First-principles data

We ran rev-vdW-DF2 on the band of the Si-H stretch of SiH bonded to three Ge (one mode per cell) at the reacting site before the step Si-H* + SiMe3(NMe2) → Si-SiMe3* + HNMe2 on H/Si0.5Ge0.5(100)-(2×1) with two H per dimer (one on each atom) (1.2 nm² per periodic cell) (remark: not checked against measurements; one random arrangement of the alloy) and found that its infrared band strength per cell for out-of-plane polarisation is 17 km/mol.
We ran DFT (PBEsol) on the band of the symmetric N-H stretch of hydrogen-bonded NH2 bonded to Si (one mode per cell) at the reacting site after the step N-H* + MoF6 → N-MoF5* + HF on β-Si3N4(0001) surface terminated with 6.0 NH2 and 6.0 NH per nm² (1.5 nm² per periodic cell) (remark: not checked against measurements; the product may have lower forms) and found that its infrared band strength per cell for out-of-plane polarisation is 0.2 km/mol.
When the band of the Si-H stretch of SiH bonded to three Si (one mode per cell) at the reacting site before the step SiH2Cl* → SiH* + HCl(g) (at two bonded surface atoms (Ge-SiH2Cl and Ge-H)) on otherwise H-terminated Si(110) (1.3 nm² per periodic cell) is calculated with rev-vdW-DF2 (remark: not checked against measurements), the infrared band strength per cell for out-of-plane polarisation is 10 km/mol.
We ran rev-vdW-DF2 on the band of the O-H stretch of hydrogen-bonded OH bonded to Hf and Si (one mode per cell) at the reacting site before the step O-HfCl3* + NH3 → O-HfCl2(NH2)* + HCl (earlier: HfCl4 binds at O-H and loses Cl as HCl) on hydroxylated α-cristobalite SiO2(101) (single silanols, 4.9 OH/nm²) (1.6 nm² per periodic cell) (remark: not checked against measurements) and found that its infrared band strength per cell for out-of-plane polarisation is 1.0 km/mol.